Simulation summary

lone Mo adatom on the Ta-alloyed Ru(0001) surface, with Ta in 25% of top-layer sites
functional: r2SCAN+rVV10
remark: the added element's arrangement is assumed
shortest distance to an Ru atom at the transition state of the lowest-barrier hop: 2.19 Å
transition-state height above the clean surface's topmost atom, for the lowest-barrier hop: 1.77 Å
q_Bader at the saddle point of the easiest hop: 0.24 e
magnitude of the Hirshfeld atomic spin population N↑ − N↓ of the adatom at the easiest hop's saddle point: 0.00 Bohr magnetons